Computed values

1. HfPdAuIn (F-43m): DFT (r2SCAN) net spin moment 0.00 μ_B/atom
2. Ni9Sb8 (P-6m2): DFT (r2SCAN) net spin moment 0.00 μ_B/atom
3. Mo2Co3Si (P63/mmc): DFT (PBEsol) net spin moment 0.00 μ_B/atom
4. TaMo2N4 (P-3m1): DFT (r2SCAN) net spin moment 0.00 μ_B/atom
5. zinc-blende MgSe (F-43m): r2SCAN+rVV10 net spin moment 0.00 μ_B/atom
6. Rb4ZnTe5 (Ibam): r2SCAN+rVV10 net spin moment 0.00 μ_B/atom
7. MgSeO3 (C2/c): DFT (r2SCAN) net spin moment 0.00 μ_B/atom
8. LiPtBi (P6_3/mmc): r2SCAN+rVV10 net spin moment 0.00 μ_B/atom
9. Mg2ReN3 (C2/m): DFT (r2SCAN) (remark: the magnetic order is undecided) net spin moment 0.00 μ_B/atom
10. AgPbZn2(AsO4)3 (C2/c): DFT (r2SCAN) net spin moment 0.00 μ_B/atom
11. LuAlO3 (Pnma): hybrid DFT (HSE06) net spin moment 0.00 μ_B/atom
12. TlCu16Al15Te16S16 (P1): B3LYP net spin moment 0.00 μ_B/atom
13. BaAgAl4Si2 (R-3m): DFT (PBEsol) net spin moment 0.00 μ_B/atom
14. CsHf6Te2Se2 (P4mm): r2SCAN+rVV10 net spin moment 0.00 μ_B/atom
15. Ba2La2GeSe3 (Pmma): r2SCAN+rVV10 net spin moment 0.00 μ_B/atom
16. PbMg39O40 (C2/m): DFT (r2SCAN) net spin moment 0.00 μ_B/atom
17. Ca3Ge4 (Immm): DFT (r2SCAN) net spin moment 0.00 μ_B/atom
18. Sb3SeBr7 (P3m1): optB86b-vdW net spin moment 0.00 μ_B/atom
19. TaWSe4 (P-3m1): r2SCAN+D4 net spin moment 0.00 μ_B/atom
20. Hf2NbWC4 (P6_3/mmc): DFT (r2SCAN) net spin moment 0.00 μ_B/atom
21. Ce8BiTh3O24 (P-3m1): DFT (r2SCAN) (remark: the magnetic order is undecided) net spin moment 0.03 μ_B/atom
22. NiIn2 (Fddd): DFT (r2SCAN) net spin moment 0.00 μ_B/atom
23. BaSrTi2Si2O10 (Pc): DFT (r2SCAN) net spin moment 0.00 μ_B/atom
24. Zr3Pd5In (P4/nmm): DFT (r2SCAN) net spin moment 0.00 μ_B/atom